Simulation summary

cubic Sn<sub>4</sub>Ge<sub>3</sub>C [P-43m, no. 215], external pressure of 4.5 GPa
functional: PBE
lattice constant a: 5.799 Å
density: 6.002 g/cm³
mean distance to the nearest neighbour: 2.395 Å
shortest distance from Ge to its first shell of neighbours: 2.601 Å
longest distance from Ge to its first shell of neighbours: 2.601 Å
change in volume: -6.677 %

hexagonal Mn<sub>6</sub>IrPt [P-6m2, no. 187], +1% isotropic strain within the (0001) plane
functional: PBE
lattice constant a: 5.250 Å
lattice constant c: 4.017 Å
density: 12.41 g/cm³
mean distance to the nearest neighbour: 2.443 Å
shortest distance from Ir to its first shell of neighbours: 2.597 Å
longest distance from Ir to its first shell of neighbours: 2.629 Å

orthorhombic BaCaTi<sub>2</sub>O<sub>6</sub> [Amm2, no. 38], -1.5% isotropic strain within the (001) plane
functional: r²SCAN
lattice constant a: 7.701 Å
lattice constant b: 5.495 Å
lattice constant c: 5.672 Å
density: 5.107 g/cm³
mean distance to the nearest neighbour: 2.029 Å
shortest distance from Ba to its first shell of neighbours: 2.748 Å

monoclinic Al<sub>2</sub>B<sub>3</sub>N<sub>5</sub> [Cm, no. 8]
functional: PBE
lattice constant a: 5.780 Å
lattice constant b: 2.671 Å
lattice constant c: 11.61 Å
density: 2.900 g/cm³
mean distance to the nearest neighbour: 1.563 Å
β of the conventional cell: 91.83 °

hexagonal HgZnS<sub>2</sub> [P6<sub>3</sub>mc, no. 186], under uniaxial strain of +2.4% in the [11-20] direction
functional: r²SCAN
lattice constant a: 3.959 Å
lattice constant c: 13.20 Å
density: 6.015 g/cm³
mean distance to the nearest neighbour: 2.389 Å
shortest distance from Zn to its first shell of neighbours: 2.321 Å
longest distance from Zn to its first shell of neighbours: 2.416 Å

wurtzite aluminium nitride
functional: LDA
lattice constant a: 3.094 Å
lattice constant c: 4.954 Å
density: 3.314 g/cm³
mean distance to the nearest neighbour: 1.880 Å
shortest distance from Al to another atom: 1.880 Å
measured: a = 3.11, c = 4.98 Å (wurtzite, 298 K, ultrafine powder, X-ray diffraction), density 3230 kg/m³, or 3.23 g/cm³ (wurtzite, 300 K)

SnGe3S4 [Pm]
functional: rev-vdW-DF2
lattice constant a: 4.310 Å
lattice constant b: 3.763 Å
lattice constant c: 10.74 Å
density: 4.432 g/cm³
mean distance to the nearest neighbour: 2.482 Å
β of the conventional cell: 90.19 °

monoclinic Li<sub>7</sub>Cr<sub>5</sub>O<sub>12</sub> [C2/m, no. 12]
functional: PBE+U
lattice constant a: 5.114 Å
lattice constant b: 8.770 Å
lattice constant c: 9.768 Å
β of the conventional cell: 99.50 °

trigonal Zn<sub>3</sub>SeTe<sub>2</sub> [P3m1, no. 156], -1% isotropic strain within the (0001) plane
functional: r²SCAN
lattice constant a: 4.172 Å
lattice constant c: 20.87 Å
density: 5.600 g/cm³
mean distance to the nearest neighbour: 2.546 Å
shortest distance from Te to its first shell of neighbours: 2.598 Å
longest distance from Te to its first shell of neighbours: 2.646 Å

trigonal TaNbCN [P3m1, no. 156]
functional: r²SCAN
lattice constant a: 2.999 Å
lattice constant c: 5.731 Å
density: 11.15 g/cm³
mean distance to the nearest neighbour: 2.239 Å
shortest distance from N to its first shell of neighbours: 2.252 Å
longest distance from N to its first shell of neighbours: 2.266 Å

rhombohedral Pb<sub>4</sub>CrBi<sub>3</sub>O<sub>13</sub> [R3m, no. 160]
functional: PBE+U
lattice constant a: 7.835 Å
lattice constant c: 18.63 Å

orthorhombic BN (boron nitride) [Fmm2, no. 42], -3.6% isotropic strain within the (010) plane
functional: rev-vdW-DF2
lattice constant a: 2.422 Å
lattice constant b: 6.531 Å
lattice constant c: 4.188 Å
density: 2.488 g/cm³
mean distance to the nearest neighbour: 1.397 Å
shortest distance from N to its first shell of neighbours: 1.397 Å
measured: unstrained BN (cubic, F-43m): density 3.49 g/cm³ (polycrystal, compact pressed at 2440 C, no residual graphitic BN, water immersion)

tetragonal SnS<sub>2</sub> (stannic sulfide) [I-42d, no. 122]
functional: PBEsol
lattice constant a: 5.742 Å
lattice constant c: 10.02 Å
density: 3.678 g/cm³
mean distance to the nearest neighbour: 2.411 Å
measured: SnS2 (P-3m1): density 4.5 g/cm³ (288 to 298 K)

CaSnO2S [P4/mmm], at 3 GPa
functional: PBEsol
lattice constant a: 3.989 Å
lattice constant c: 5.008 Å
density: 4.643 g/cm³
mean distance to the nearest neighbour: 2.262 Å
mean distance from the Ca site to its 12 nearest neighbours: 3.074 Å

tetragonal CrFeGa<sub>2</sub> [P4/mmm, no. 123]
functional: PBE
lattice constant a: 2.980 Å
lattice constant c: 6.024 Å
density: 7.674 g/cm³
mean distance to the nearest neighbour: 2.553 Å
shortest distance from Cr to its first shell of neighbours: 2.671 Å
longest distance from Cr to its first shell of neighbours: 3.012 Å

tetragonal SnSi<sub>11</sub> [P-4m2, no. 115], +2% isotropic strain within the (001) plane
functional: PBEsol
lattice constant a: 3.984 Å
lattice constant c: 16.31 Å
density: 2.743 g/cm³
mean distance to the nearest neighbour: 2.398 Å
shortest distance from Si to its first shell of neighbours: 2.378 Å
longest distance from Si to its first shell of neighbours: 2.548 Å